formula; space group; system; method; calculated electronic band gap [eV]
ordered Cd0.375Zn0.625O; #156; in the Mg3Zn5O8 lattice; hybrid DFT (HSE06); 1.1
CoIr3Sb4Te4; #146; -; r2SCAN+rVV10; 0.8
HKRb2Te; #123; +3% uniaxial strain parallel to [100]; r2SCAN+D3(BJ)-ATM; 2.8
β-dialuminium titanium pentaoxide; #63; +2.4% uniaxial strain parallel to [010]; r2SCAN+D3(BJ)-ATM; 3.5